Relaxed structures from a DFT study of SF6 adsorbed on bare GaAs(110)

They can include metastable forms and reference structures, such as a clean host or a free molecule. Learned potentials proposed many of the starting structures, and made any amorphous part.

A slab (30 As, 6 F, 30 Ga and 1 S atoms), relaxed in r2SCAN+rVV10 with the first 24 atoms held:
67
Lattice="11.9803 0 0 0 11.2952 0 0 0 29" pbc="T T F"
As 1.997 1.584 5
As 5.99 1.583 5.001
As 9.984 1.584 5
As 1.997 7.231 5
As 5.99 7.231 5
As 9.984 7.231 5
Ga 0 0.397 5.671
Ga 3.993 0.396 5.671
Ga 7.987 0.396 5.671
Ga 0 6.044 5.671
Ga 3.993 6.044 5.671
Ga 7.987 6.044 5.671
Ga 1.996 2.787 7.159
Ga 5.99 2.787 7.159
Ga 9.984 2.787 7.159
As 0 4.211 7.239
As 3.993 4.21 7.239
As 7.987 4.21 7.239
Ga 1.997 8.434 7.158
Ga 5.99 8.434 7.159
Ga 9.984 8.434 7.158
As 0 9.858 7.238
As 3.994 9.858 7.238
As 7.987 9.858 7.238
As 1.996 1.432 9.231
As 5.99 1.429 9.23
As 9.984 1.432 9.231
Ga 0 5.646 9.234
Ga 3.994 5.647 9.231
Ga 7.987 5.647 9.231
As 1.996 7.081 9.233
As 5.99 7.081 9.232
As 9.984 7.081 9.233
Ga 0 11.291 9.232
Ga 3.992 11.292 9.233
Ga 7.989 11.292 9.233
As 0 4.21 11.227
As 3.996 4.209 11.221
As 7.985 4.209 11.222
As 0 9.862 11.226
As 3.993 9.859 11.229
As 7.988 9.859 11.23
Ga 1.999 2.789 11.302
Ga 5.991 2.784 11.299
Ga 9.982 2.789 11.302
Ga 1.996 8.437 11.306
Ga 5.991 8.436 11.304
Ga 9.986 8.437 11.307
Ga 0.001 0.402 12.794
Ga 3.993 0.401 12.794
Ga 7.989 0.401 12.794
Ga 0.001 6.045 12.794
Ga 3.997 6.041 12.787
Ga 7.984 6.041 12.788
As 1.999 1.592 13.46
As 5.991 1.588 13.463
As 9.983 1.592 13.461
As 2.003 7.226 13.461
As 5.991 7.231 13.462
As 9.979 7.226 13.463
F 11.96 9.849 14.83
F 0.036 0.219 16.314
F 1.647 9.984 16.304
S 0.08 9.944 16.418
F 0.122 8.378 16.497
F 10.492 9.909 16.506
F 0.179 10.04 17.981

A slab (30 As, 6 F, 30 Ga and 1 S atoms), relaxed in r2SCAN+rVV10 with the first 24 atoms held:
67
Lattice="11.9803 0 0 0 11.2952 0 0 0 29" pbc="T T F"
As 1.997 1.584 5
As 5.99 1.583 5.001
As 9.984 1.584 5
As 1.997 7.231 5
As 5.99 7.231 5
As 9.984 7.231 5
Ga 0 0.397 5.671
Ga 3.993 0.396 5.671
Ga 7.987 0.396 5.671
Ga 0 6.044 5.671
Ga 3.993 6.044 5.671
Ga 7.987 6.044 5.671
Ga 1.996 2.787 7.159
Ga 5.99 2.787 7.159
Ga 9.984 2.787 7.159
As 0 4.211 7.239
As 3.993 4.21 7.239
As 7.987 4.21 7.239
Ga 1.997 8.434 7.158
Ga 5.99 8.434 7.159
Ga 9.984 8.434 7.158
As 0 9.858 7.238
As 3.994 9.858 7.238
As 7.987 9.858 7.238
Ga 3.994 0 9.231
Ga 7.987 0 9.231
As 1.996 1.433 9.233
As 5.99 1.434 9.231
As 9.984 1.433 9.233
Ga 0 5.644 9.232
Ga 3.992 5.644 9.233
Ga 7.988 5.644 9.233
As 1.996 7.079 9.231
As 5.99 7.076 9.23
As 9.984 7.079 9.231
Ga 0 11.293 9.233
As 0 4.214 11.226
As 3.993 4.211 11.23
As 7.988 4.211 11.23
As 0 9.857 11.227
As 3.996 9.856 11.221
As 7.985 9.856 11.221
Ga 1.995 2.788 11.306
Ga 5.99 2.788 11.304
Ga 9.985 2.788 11.307
Ga 1.999 8.436 11.302
Ga 5.99 8.432 11.299
Ga 9.981 8.436 11.302
Ga 0 0.397 12.794
Ga 3.997 0.393 12.787
Ga 7.984 0.393 12.787
Ga 0 6.049 12.794
Ga 3.993 6.048 12.794
Ga 7.988 6.048 12.794
As 2.002 1.577 13.462
As 5.99 1.583 13.462
As 9.978 1.577 13.463
As 1.998 7.239 13.461
As 5.99 7.235 13.463
As 9.982 7.239 13.461
F 11.975 4.193 14.823
F 0.012 5.855 16.312
S 0.026 4.284 16.415
F 1.597 4.298 16.37
F 10.435 4.274 16.434
F 0.04 2.717 16.492
F 0.058 4.376 17.98

A slab (30 As, 6 F, 30 Ga and 1 S atoms), relaxed in r2SCAN+rVV10 with the first 24 atoms held:
67
Lattice="11.9803 0 0 0 11.2952 0 0 0 29" pbc="T T F"
As 1.997 1.584 5
As 5.99 1.583 5.001
As 9.984 1.584 5
As 1.997 7.231 5
As 5.99 7.231 5
As 9.984 7.231 5
Ga 0 0.397 5.671
Ga 3.993 0.396 5.671
Ga 7.987 0.396 5.671
Ga 0 6.044 5.671
Ga 3.993 6.044 5.671
Ga 7.987 6.044 5.671
Ga 1.996 2.787 7.159
Ga 5.99 2.787 7.159
Ga 9.984 2.787 7.159
As 0 4.211 7.239
As 3.993 4.21 7.239
As 7.987 4.21 7.239
Ga 1.997 8.434 7.158
Ga 5.99 8.434 7.159
Ga 9.984 8.434 7.158
As 0 9.858 7.238
As 3.994 9.858 7.238
As 7.987 9.858 7.238
As 1.998 1.431 9.231
As 5.99 1.432 9.231
As 9.984 1.429 9.23
Ga 0 5.647 9.232
Ga 3.994 5.645 9.234
Ga 7.988 5.647 9.231
As 1.998 7.081 9.233
As 5.99 7.08 9.233
As 9.984 7.082 9.231
Ga 0.002 11.291 9.233
Ga 3.994 11.291 9.232
Ga 7.986 11.291 9.233
As 3.994 4.209 11.227
As 7.99 4.209 11.221
As 11.979 4.209 11.222
As 0.001 9.858 11.23
As 3.994 9.861 11.225
As 7.986 9.858 11.229
Ga 1.995 2.788 11.303
Ga 5.993 2.788 11.302
Ga 9.984 2.784 11.3
Ga 1.998 8.436 11.306
Ga 5.989 8.436 11.307
Ga 9.984 8.436 11.304
Ga 0.001 0.4 12.794
Ga 3.994 0.401 12.794
Ga 7.986 0.4 12.794
Ga 3.994 6.044 12.794
Ga 7.991 6.041 12.788
Ga 11.978 6.041 12.788
As 1.996 1.591 13.461
As 5.992 1.591 13.461
As 9.984 1.587 13.463
As 1.992 7.225 13.462
As 5.996 7.225 13.463
As 9.984 7.231 13.462
F 4.016 9.841 14.829
F 4.001 0.211 16.314
S 3.977 9.935 16.419
F 5.548 9.917 16.446
F 2.407 9.959 16.367
F 3.955 8.369 16.5
F 3.939 10.031 17.985

A slab (30 As, 6 F, 30 Ga and 1 S atoms), relaxed in r2SCAN+rVV10 with the first 24 atoms held:
67
Lattice="11.9803 0 0 0 11.2952 0 0 0 29" pbc="T T F"
As 1.997 1.584 5
As 5.99 1.583 5.001
As 9.984 1.584 5
As 1.997 7.231 5
As 5.99 7.231 5
As 9.984 7.231 5
Ga 0 0.397 5.671
Ga 3.993 0.396 5.671
Ga 7.987 0.396 5.671
Ga 0 6.044 5.671
Ga 3.993 6.044 5.671
Ga 7.987 6.044 5.671
Ga 1.996 2.787 7.159
Ga 5.99 2.787 7.159
Ga 9.984 2.787 7.159
As 0 4.211 7.239
As 3.993 4.21 7.239
As 7.987 4.21 7.239
Ga 1.997 8.434 7.158
Ga 5.99 8.434 7.159
Ga 9.984 8.434 7.158
As 0 9.858 7.238
As 3.994 9.858 7.238
As 7.987 9.858 7.238
Ga 3.994 0 9.231
Ga 7.986 0 9.231
As 1.996 1.433 9.233
As 5.99 1.434 9.231
As 9.984 1.433 9.233
Ga 0 5.644 9.232
Ga 3.992 5.644 9.234
Ga 7.988 5.644 9.233
As 1.996 7.079 9.231
As 5.99 7.076 9.23
As 9.984 7.079 9.231
Ga 0 11.293 9.233
As 0 4.214 11.226
As 3.993 4.211 11.23
As 7.987 4.211 11.23
As 0 9.857 11.227
As 3.995 9.856 11.221
As 7.985 9.856 11.221
Ga 1.995 2.788 11.306
Ga 5.99 2.788 11.304
Ga 9.985 2.788 11.306
Ga 1.999 8.436 11.302
Ga 5.99 8.432 11.299
Ga 9.981 8.436 11.302
Ga 0 0.397 12.794
Ga 3.997 0.393 12.787
Ga 7.983 0.393 12.787
Ga 0 6.049 12.794
Ga 3.992 6.048 12.794
Ga 7.988 6.048 12.794
As 2.002 1.578 13.462
As 5.99 1.583 13.462
As 9.978 1.577 13.462
As 1.998 7.239 13.461
As 5.99 7.235 13.463
As 9.982 7.239 13.461
F 11.976 4.195 14.823
F 11.973 5.849 16.321
F 1.566 4.282 16.404
F 10.403 4.279 16.401
S 11.975 4.278 16.416
F 11.976 2.711 16.485
F 11.973 4.362 17.982

A slab (30 As, 6 F, 30 Ga and 1 S atoms), relaxed in r2SCAN+rVV10 with the first 24 atoms held:
67
Lattice="11.9803 0 0 0 11.2952 0 0 0 29" pbc="T T F"
As 1.997 1.584 5
As 5.99 1.583 5.001
As 9.984 1.584 5
As 1.997 7.231 5
As 5.99 7.231 5
As 9.984 7.231 5
Ga 0 0.397 5.671
Ga 3.993 0.396 5.671
Ga 7.987 0.396 5.671
Ga 0 6.044 5.671
Ga 3.993 6.044 5.671
Ga 7.987 6.044 5.671
Ga 1.996 2.787 7.159
Ga 5.99 2.787 7.159
Ga 9.984 2.787 7.159
As 0 4.211 7.239
As 3.993 4.21 7.239
As 7.987 4.21 7.239
Ga 1.997 8.434 7.158
Ga 5.99 8.434 7.159
Ga 9.984 8.434 7.158
As 0 9.858 7.238
As 3.994 9.858 7.238
As 7.987 9.858 7.238
As 2 1.322 9.142
As 6.009 1.36 9.224
As 9.957 1.399 9.236
Ga 4.058 5.721 9.183
Ga 7.996 5.674 9.24
Ga 11.924 5.712 9.179
As 1.995 7.075 9.205
As 6.016 7.148 9.266
As 9.97 7.155 9.266
Ga 4.014 11.217 9.289
Ga 7.991 11.199 9.302
Ga 11.94 11.263 9.257
Ga 2.006 2.862 10.979
As 4.043 4.177 11.018
As 0.009 4.228 11.053
Ga 1.908 8.556 11.143
Ga 6.023 2.749 11.243
As 8.003 4.204 11.191
Ga 10.004 2.793 11.272
As 7.97 9.788 11.384
As 3.951 9.906 11.4
As 11.95 9.999 11.367
Ga 5.916 8.351 11.463
Ga 10.04 8.389 11.456
F 1.625 7.205 12.541
Ga 7.991 0.432 12.859
Ga 8.049 5.948 12.87
Ga 0.286 5.596 13.037
Ga 4.019 5.297 13.142
Ga 4.025 0.421 13.155
Ga 11.939 0.468 13.17
As 2.009 1.96 13.213
As 6.036 1.714 13.476
As 9.923 1.74 13.494
As 10.18 7.026 13.532
As 5.882 6.967 13.557
As 2.069 4.267 14.431
F 3.645 10.636 14.659
F 0.336 10.672 14.671
S 1.966 9.272 14.895
F 3.087 8.214 15.191
F 0.819 8.259 15.232
F 1.997 9.892 16.298

A slab (30 As and 30 Ga atoms), relaxed in r2SCAN+rVV10 with the first 24 atoms held:
60
Lattice="11.9803 0 0 0 11.2952 0 0 0 25" pbc="T T F"
As 1.997 1.584 5
As 5.99 1.583 5.001
As 9.984 1.584 5
As 1.997 7.231 5
As 5.99 7.231 5
As 9.984 7.231 5
Ga 0 0.397 5.671
Ga 3.993 0.396 5.671
Ga 7.987 0.396 5.671
Ga 0 6.044 5.671
Ga 3.993 6.044 5.671
Ga 7.987 6.044 5.671
Ga 1.996 2.787 7.159
Ga 5.99 2.787 7.159
Ga 9.984 2.787 7.159
As 0 4.211 7.239
As 3.993 4.21 7.239
As 7.987 4.21 7.239
Ga 1.997 8.434 7.158
Ga 5.99 8.434 7.159
Ga 9.984 8.434 7.158
As 0 9.858 7.238
As 3.994 9.858 7.238
As 7.987 9.858 7.238
As 2.004 1.331 9.152
As 5.986 1.348 9.223
Ga 4.015 5.74 9.165
Ga 8.006 5.697 9.229
Ga 11.97 5.711 9.164
As 1.992 7.125 9.233
As 9.982 1.417 9.25
As 6.003 7.143 9.264
As 9.993 7.155 9.264
Ga 3.978 11.172 9.319
Ga 7.995 11.23 9.281
Ga 11.961 11.25 9.261
Ga 2.008 2.887 10.982
As 4.051 4.205 11.022
As 0.054 4.311 11.11
Ga 6.04 2.796 11.195
As 8.017 4.252 11.205
Ga 10.037 2.88 11.252
As 7.946 9.802 11.332
As 0.036 9.919 11.349
Ga 10.017 8.436 11.443
As 3.812 9.763 11.422
Ga 5.896 8.373 11.451
Ga 1.772 8.089 11.557
Ga 7.992 0.433 12.785
Ga 4.056 0.503 12.791
Ga 11.896 0.591 12.813
Ga 0.578 5.98 12.854
Ga 8.11 6.016 12.884
Ga 4.063 5.346 13.142
As 2.019 1.919 13.253
As 6.024 1.704 13.432
As 9.921 1.745 13.472
As 10.243 7.096 13.499
As 5.913 7.008 13.551
As 2.103 4.389 14.372
